Simulation summary

Crystal; Symmetry; Case; Functional; Remark; Result
amorphous mixed oxide of indium, gallium and zinc in the atomic proportions 4:1:1; -; "O atom (bonded to 2 In and 1 Ga; to 3 In and 1 Ga without the defect; 2.44 Å from the defect) at an O vacancy (charge 0; the missing O was bonded to 2 In, 1 Ga and 1 Zn; nearest metals Zn at 1.7 Å, Ga at 2.0 Å, In at 2.4 Å, In at 2.6 Å and Ga at 3.2 Å)"; HSE06 on r2SCAN geometries; "such values missed their lab check; a learned potential made the glass; the sign means little, as η is near 1"; quadrupole coupling C_Q of ¹⁷O -3.67 MHz
(111) face of bare nickel; -; ordered monolayer of the carboxylic acid C13H23F3O2 (R-COOH → RCOO* + ½ H2, R = 12,12,12-trifluorododecyl); rev-vdW-DF2; "not checked against measurements; a small difference, which magnifies errors"; "reaction energy per added molecule (on going from 3.21 to 3.85 per nm², negative if favourable) -1.7 eV; reaction energy per added molecule (on going from 3.85 to 4.81 per nm², negative if favourable) -1.8 eV"
SiMe4 adsorbed on amorphous HfO2 with 6.7 F per nm²; -; coverage 0.84 per nm², intact; r2SCAN+rVV10; "one small patch, and a learned potential made the glass; the surface is metastable, as it has a lower form"; "deformation energy of the surface 0.07 eV; deformation energy of the adsorbate 0.04 eV; interaction energy of the deformed adsorbate and surface -0.78 eV; nonlocal dispersion term of the adsorption energy -0.38 eV"
near-interface Si dangling bond backed by three O, SiO2 on Si(110); -; 4.3 Å into the amorphous SiO2 from interface 2, total charge 0, reaction: Si-H + HF → Si-F + H2; r2SCAN+rVV10 + transition-state theory with a kT/h prefactor; "one path at one site in one model; not checked against measurements"; "log10 of the zero-point-corrected reverse rate per second (at 125 °C) -20.1; log10 of the zero-point-corrected reverse rate per second (at 400 °C) -6.4"
dissociation of adsorbed CH3NC(CH3)NCH2O into adsorbed CH3NC(CH3)NCH2 and O on Cu(111); -; -; optB88-vdW//rev-vdW-DF2; not checked against measurements; reaction energy (each species adsorbed separately) 0.75 eV
monoclinic HfO2(010) sandwiched between TiN(001) electrodes with an excess of 7.5 O atoms/nm²; -; "added O atom (bonded to 6 Ti at 2.15 to 2.48 Å; 4.4 Å into the electrode from the electrode's outer plane) at O on N's site (4.4 Å into the electrode from the electrode's outer plane) in a stack"; r2SCAN ΔSCF; "atoms' shifts narrowly missed their lab check; one small model of the interface; the shift's zero is unsure by a few tenths of an eV; includes this model's interface dipole"; core-level O 1s binding-energy shift (relative to the mean line 3 to 5.5 Å from the metal in the monoclinic HfO2(010) without the defect) 0.20 eV
the reaction CH3CH2OH* → CH3CH2O* + H* on Rh(111) precovered with 1.3 hfac per nm²; -; 1.57 nm² cell, hfac: hexafluoroacetylacetonate; rev-vdW-DF2; not checked against measurements; reaction energy (each species adsorbed separately) 0.01 eV
gaseous Y(EtCp)2; -; name: bis(ethylcyclopentadienyl)yttrium; G0W0@ωB97X-D3(BJ)//ωB97X-D3(BJ); not checked against measurements; "binding energy of occupied level 19 (counted from the highest, with levels of like energy grouped) 24.6 eV; binding energy of occupied level 20 (counted from the highest, with levels of like energy grouped) 26.5 eV; binding energy of occupied level 21 (counted from the highest, with levels of like energy grouped) 31.3 eV"
amorphous In-Ga-Zn oxide (In:Ga:Zn = 1:1:2); -; "In atom (neighbours O at 2.09, 2.11, 2.16, 2.20 and 2.21 Å; nearest metal In at 3.03 Å; 6.34 Å from the defect) at an O vacancy with one H 3.1 Å away (charge 0; as H on metal; the missing O was bonded to 2 Ga and 1 Zn; the metals nearest to the vacant site are In at 1.9 Å, Zn at 2.2 Å, Ga at 2.7 Å, In at 3.0 Å and Ga at 3.1 Å)"; HSE06 on r2SCAN geometries; "not checked against measurements; a learned potential made the glass; it may ionize in a larger cell; this method's Ga and In couplings were 30 to 70% too small in two measured radicals; the isotropic part lacks core polarization; this form is never the stable one in HSE06"; "isotropic ¹¹⁵In hyperfine coupling 36.7 MHz; principal ¹¹⁵In hyperfine value (smallest in size) 36.3 MHz; principal ¹¹⁵In hyperfine value (middle in size) 36.3 MHz; principal ¹¹⁵In hyperfine value (largest in size) 37.5 MHz"
polar orthorhombic (Pca21) Hf0.5Zr0.5O2 with Se on 1.56% of the anion sites; -; stress-free, one quasi-random Hf16Zr16O63Se cell, uniform polarization reversal with oxygen crossing the cation planes, through Pbcm; LDA; "the same calculation in r2SCAN+rVV10 missed its lab check; real films switch at far lower fields"; "intrinsic coercive field from the path's steepest slope (forward) 14.3 MV/cm; intrinsic coercive field from the path's steepest slope (backward) 15.0 MV/cm"
Ta(NtBu)(NEt2)3 adsorbed on bare TiN(111), ending in Ti; -; coverage 0.68 per nm², reacted: split into TaC16H38N4 (on Ti) and H (on Ti), 2 C-H bonds opened and 1 Ta-H bond formed; rev-vdW-DF2; "the same calculation in r2SCAN+rVV10 missed its lab check; other products may be lower"; reactive adsorption energy from the gas (negative if exothermic) -6.37 eV
Ru(0001)-(2×2) with 0.25 ML of O in hcp sites; -; Ru atom (bonded to H and 5 C, and to O and 3 Ru of the surface) of intact adsorbed (benzene)(1,3-cyclohexadiene)ruthenium, adsorbed at an areal density of 0.99/nm²; PBEsol ΔSCF on r2SCAN+rVV10 geometries; "its lab check passed, but had no case like this; partly dissociated, with a bond stretched by over 18%; at best metastable, as a reacted form is lower; less sure for a transition metal in a compound"; "core-level Ru 3d5/2 binding energy (from the Fermi level, calibrated to one measured line) 279.66 eV; core-level Ru 3d5/2 binding-energy shift (relative to the substrate's own line) -0.33 eV"
amorphous In-Ga-Zn oxide (In:Ga:Zn = 1:4:1); -; Ga atom (bonded to 4 O at 1.83 to 1.96 Å), defect-free, quenched sample 8; LAK on r2SCAN geometries; "such values missed their lab check; a learned potential made the glass"; quadrupole coupling C_Q of ⁷¹Ga 24.4 MHz
wurtzite GaN; P63mc, hexagonal; phosphorus-beryllium pair (P_N–Be_Ga), charge -1, atom: P with 1 Be at 2.08 Å and 3 Ga at 2.20 to 2.21 Å, part of the defect; PBEsol ΔSCF on r2SCAN geometries; such values missed their lab check, which had only other elements; core-level P 2p binding-energy shift (relative to P on Ga's site at charge +2) -6.51 eV
non-crystalline In-Zn oxide of metal composition In:Zn = 1:2; -; "O atom (bonded to 4 Zn; 2.92 Å from the defect) at interstitial H (charge -1; as H on metal; nearest metals Zn at 1.6 Å, In at 2.2 Å, Zn at 2.4 Å, In at 3.1 Å and Zn at 3.1 Å)"; LAK on r2SCAN geometries; "such values missed their lab check; a learned potential made the glass; usually not the lowest form at this charge"; quadrupole coupling C_Q of ¹⁷O -1.52 MHz
CuCl bulk phase; F-43m; etch reaction CuCl(s) + CH3CN(g) → CuCl(CH3CN)(g); r2SCAN+rVV10; -; overall reaction energy per atom removed 0.49 eV